Calculated properties

- alpha-quartz SiO₂ [P3₂21, no. 154], defect pair of Si-site P and Si-site As, charge -1, spin 1/2, about C1 symmetry, nucleus: O with 2 Si at 1.61 to 1.64 Å, 3.19 Å from the atom with the most spin: PBEsol on HSE06 geometries (remark: this charge is never the stable one) isotropic ¹⁷O hyperfine coupling a -11.0 MHz, axial ¹⁷O hyperfine coupling b (A∥ = a + 2b) -3.62 MHz, quadrupole coupling eQVzz/h of ¹⁷O -5.15 MHz, net spin on the atom (in its Voronoi cell) 0.040 electrons
- monoclinic HfO₂, defect pair of an interstitial H atom and Hf-site Si, charge 0, spin 1/2, about C1 symmetry, nucleus: O with 1 Si at 1.64 Å and 2 Hf at 2.11 to 2.21 Å, 1.64 Å from the atom with the most spin: PBEsol on HSE06 geometries (remark: this charge is never the stable one) isotropic ¹⁷O hyperfine coupling a -41.3 MHz, axial ¹⁷O hyperfine coupling b (A∥ = a + 2b) -8.13 MHz, quadrupole coupling eQVzz/h of ¹⁷O -2.96 MHz, net spin on the atom (in its Voronoi cell) 0.049 electrons
- α-Al₂O₃, Al-site Cu, charge +1, spin 1/2, about C1 symmetry, nucleus: O with 1 Cu at 1.86 Å and 3 Al at 1.90 to 2.05 Å, 1.86 Å from the atom with the most spin: HSE isotropic ¹⁷O hyperfine coupling a -7.37 MHz, axial ¹⁷O hyperfine coupling b (A∥ = a + 2b) 5.54 MHz, quadrupole coupling eQVzz/h of ¹⁷O -9.30 MHz, field-gradient asymmetry η 0.37, net spin on the atom (in its Voronoi cell) -0.034 electrons, net s spin on the atom (in its PAW sphere) 0.001 electrons